According to r2SCAN+rVV10, monoclinic Fe5O8 (110) (C2/m, no. 12) (9.5 Å thick film) has an electron work function of 5.7 eV.
At the r2SCAN level, rhombohedral Sn2Ge3SeTe4 (R3m, no. 160) shows an electron band mass of 0.25 m₀.
At the HSEsol level, hexagonal YTlSeTe (11-20) (P-6m2, no. 187) (4.2 Å thick film) (remark: doubtful: it includes the strain energy of another functional's geometry) shows a surface formation energy of 0.4 J/m2.
According to r2SCAN+rVV10, Zn2SiGeP3Sb (P1) has an electron band mass of 0.38 m₀.
At the LDA level, hexagonal Y2Ni2Te (11-20) (P-6m2, no. 187) (6.0 Å thick film) shows an electron work function of 4.0 eV.
According to MGGAC, cubic NbNiCuAl (110) (F-43m, no. 216) (10.6 Å thick film) has a density of electronic states g(E) within roughly 0.2 eV on either side of the Fermi level of 0.418 states/eV per atom.
According to PET-OMAD-S (machine-learned potential), orthorhombic Y3Au2Zn3 (Cmcm, no. 63) has a V/N of 21 Å3/atom.
At the r2SCAN+SOC level, neutral bismuth on the selenium site in hexagonal Bi3Se3O (P6_3/m, no. 176) (supercell size: 28 atoms, reference: pure elements) (remark: doubtful: it includes the strain energy of another functional's geometry) shows an E_form of 1.1 eV.
At the PBEsol level, tetragonal Co3Ag2Cu2 (I4mm, no. 107) shows a magnetization M of 0.7 μB per atom.
At the TM level, a neutral vacant hafnium site in hexagonal Ca2HfIr3 (P6_3/mmc, no. 194) (36-atom supercell) shows a density of electronic states g(E) within roughly 0.4 eV on either side of the Fermi level of 0.678 states/eV per atom.
According to LDA, tetragonal Mg4In3Ga (110) (P4/mmm, no. 123) (11.3 Å thick film) (remark: doubtful) has a density of electronic states g(E) within roughly 0.2 eV on either side of the Fermi level of 0.498 states/eV per atom.
At the AM05 level, selenium incorporated on the chlorine sublattice in rhombohedral KClF2 (R-3m, no. 166) (1 out of 8) shows a net spin magnetic moment per cell of 1 μ_B and a largest local spin magnetic moment μ_spin of 0.804 μ_B.
At the PET-OMAD-S (machine-learned potential) level, tetragonal HfTa5Ag2 (P-4m2, no. 115) shows a shear modulus (VRH average) of 55.77 GPa, a VRH Young's modulus of 150.7 GPa, a highest Gamma-point phonon wavenumber of the calculated cell of 220.5 1/cm, an excess enthalpy over a mechanical mixture of Pm-3n Ta3Ag and Pm-3n Hf3Ag of 12.57 meV/atom, a Poisson's ratio (Hill) of 0.351 and a longitudinal wave speed c_L in a polycrystal of 3.993 km s⁻¹.
At the PBEsol level, monoclinic SrGeV2O8 (100) (C2/m, no. 12) (12.6 Å thick film) shows a VBM depth below vacuum of 6.4 eV.
At the HSEsol+SOC level, orthorhombic Ga2BAs2Sb (100) (Imm2, no. 44) (7.8 Å thick film) shows a VBM depth below vacuum of 5.5 eV.
At the PET-MAD-S 1.6+D3(BJ) (machine-learned potential) level, orthorhombic KTlSe3 (110) (Cmc2_1, no. 36) (12.0 Å thick film) shows a surface formation energy of 0.3 J/m2.
According to LDA, boron incorporated on the carbon sublattice in Ti3C2Si MAX phase (1 out of 16) (remark: doubtful: it includes the strain energy of another functional's geometry) has a ΔE_sub of 1.2 eV.
At the rev-vdW-DF2 level, copper incorporated on the nickel sublattice in tetragonal Ni2HfGe2 (I4/mmm, no. 139) (with 25% copper) shows a density of electronic states g(E) within roughly 0.4 eV on either side of the Fermi level of 0.478 states/eV per atom.
According to PBEsol, tetragonal Sc5Co4Sn (P4/mmm, no. 123) has a bulk modulus K of 111 GPa.
At the PBEsol level, lead incorporated on the indium sublattice (site 1 of 2) in tetragonal Sc4NiIn3 (P4/mmm, no. 123) (1 out of 12) shows a density of electronic states g(E) within roughly 0.4 eV on either side of the Fermi level of 0.713 states/eV per atom, a spin polarization P close to the Fermi level of 7.92 % and a largest local spin magnetic moment μ_spin of 0.357 μ_B.
At the PET-OMat-S (machine-learned potential) level, a neutral vacant gold site (site 4 of 7) in orthorhombic Au12In3Bi (Amm2, no. 38) (supercell size: 32 atoms, reference: pure elements) shows an E_form of 0.2 eV.
At the r2SCAN+D3(BJ) level, a two-dimensional structure of monoclinic WMoSSe3 (P2_1/m, no. 11) (layer count 1) (remark: doubtful) shows an electron affinity χ of 4.0 eV.
At the PET-MAD-S 1.6 (machine-learned potential) level, Sc6Rh5Ge (Immm) shows a shear modulus (VRH average) of 50.85 GPa, a VRH Young's modulus of 135.0 GPa, a Poisson's ratio (Hill) of 0.327, a longitudinal wave speed c_L in a polycrystal of 5.309 km s⁻¹, a speed of sound (shear waves, polycrystal) of 2.690 km s⁻¹ and a Debye characteristic temperature from elastic data of 350.0 K.
According to r2SCAN+rVV10, tungsten incorporated on the magnesium sublattice in orthorhombic MgCu2SiS4 (Pmn2_1, no. 31) (1 out of 4) has a net spin magnetic moment per cell of 2 μ_B and a largest local spin magnetic moment μ_spin of 0.962 μ_B.